{"formula": "cerium-doped tetragonal-phase HfO₂ (P42/nmc), doping level 3.12% of cation sites", "case": "fully relaxed Hf₃₁CeO₆₄ supercell, one special quasi-random structure", "xc": "GGA-PBEsol", "remark": "the same calculation in r2SCAN+rVV10 missed its lab check", "energy relative to the polar o-phase (Pca2_1) [meV per formula unit]": 67.3}
{"formula": "non-crystalline In–Ga–Zn oxide with [In]:[Ga]:[Zn] = 2:3:1", "case": "O atom (bonded to 2 In and 2 Ga; 4.00 Å from the defect) at interstitial H (charge +1; as a hydroxyl; nearest metals Ga at 2.4 Å, Zn at 2.8 Å, In at 2.8 Å, In at 3.4 Å and In at 3.5 Å)", "xc": "r²SCAN", "remark": "not checked against measurements; a learned potential made the glass; without the cell's charged background, about 0.2 eV higher per unit of positive charge; with the core hole its sign may differ", "initial-state O 1s binding energy relative to the average for oxygen in the defect-free film [eV]": -0.16, "initial-state oxygen 1s core-electron binding energy minus that of the same atom without the defect [eV]": 0.07}
{"formula": "ditantalum nitride", "sg": "No. 162", "case": "vacancy-mediated migration of silver, on the Ta sublattice, in a pair with one Ta vacancy", "xc": "PBEsol on r²SCAN geometries", "remark": "the same calculation in r2SCAN missed its lab check", "activation energy for diffusion with a frozen-in vacancy concentration [eV]": 3.67}
{"formula": "rock-salt AlN doped with 41.7 at.% Lu (cation basis)", "case": "fully relaxed Al₂₈Lu₂₀N₄₈ supercell, one special quasi-random structure", "xc": "r²SCAN+rVV10", "volume per cation [Å3]": 21.37}
{"formula": "AlLuB₄", "sg": "No. 65", "case": "r2SCAN-optimized geometry with lattice parameters c < a < b", "xc": "r²SCAN with spin–orbit coupling + Boltzmann transport with a constant mean free path", "remark": "the same calculation in r2SCAN missed its lab check; so anisotropic that a polycrystal's value can lie far from the mean", "apparent charge-carrier density from the modulus of the mean Hall constant at 295 K [×10²² cm⁻³]": 5.86, "μ_Hall/ℓ (T = 295 K, MFP ℓ in nm) [cm2/V·s]": 0.487}
{"formula": "clean TiN(100) surface", "case": "reaction imidazole → C3H3N2* + H* (by C-H scission, on the surface's metal atoms), 1.16 nm² supercell", "xc": "RPBE//r²SCAN+rVV10", "remark": "not checked against measurements; its electronic state is in doubt", "reaction energy with the products still adsorbed, referenced to the separated reactants [eV]": 0.23}
{"formula": "tetragonal (P42/nmc) ZrO2 with Sr on 3.12% of the cation sites and compensating vacancies on 1.56% of the O sites", "case": "clamped to the polar phase's (111) plane at +1% biaxial strain, in its own lowest orientation, one quasi-random Zr31SrO63 cell", "xc": "r²SCAN", "remark": "not checked against measurements; the tetragonal cell is distorted, and is tetragonal only on average", "direction-averaged optical permittivity": 4.96}
{"formula": "SrTiO₃ perovskite with 2 Ta on Ti sites and 1 strontium vacancy per 8 f.u.", "case": "most stable configuration found, fully relaxed, P2 symmetry, pseudocubic a ≤ b ≤ c", "xc": "DFT-LDA", "remark": "not checked against measurements; the cell is polar, so this may be a frozen ferroelectric's response; omits the quantum motion that keeps real SrTiO3 non-polar; includes local shifts around the defects", "ionic dipole moment per unit volume from formal charges [μC/cm²]": 10.0}
{"formula": "CHC* → CH* + C* on Cu(111)", "xc": "r²SCAN+rVV10//rev-vdW-DF2", "remark": "not checked against measurements", "reaction energy E_rxn, non-interacting separate adsorbates [eV]": 2.47}
{"formula": "adsorbed cyclo-C(CHCH₃)CHCHCHCH on the (101̄1) surface of ruthenium", "xc": "detailed balance with unit sticking on RPBE//rev-vdW-DF2", "remark": "the same calculation in rev-vdW-DF2 missed its lab check on binding energies", "desorption rate constant at 200 °C, log10(k/s⁻¹)": -1.5, "desorption rate constant at 300 °C, log10(k/s⁻¹)": 2.1, "desorption rate constant at 400 °C, log10(k/s⁻¹)": 4.6}
{"formula": "the transition state of the gas-phase protolysis BCl3 + CH3OH → BCl2OCH3 + HCl", "case": "singlet path", "xc": "ωB97X-D3(BJ)", "length of the developing hydrogen–chlorine bond [Å]": 1.55, "Mayer bond order of the incipient H···Cl bond": 0.53}
{"formula": "c-silicon", "case": "substitutional aluminum paired with an oxygen interstitial defect, charge +1, C2v symmetry, local vibrational mode: the highest of 3, shared by the defect's O and Al", "xc": "r²SCAN", "harmonic ¹⁶O → ¹⁸O isotope shift for the defect O atom [cm^-1]": -23.8}